DFT results

(0 0 1) CsGaC₉SbTe surface (Cm)
functional: r²SCAN+rVV10
surface energy: 0.1 J/m²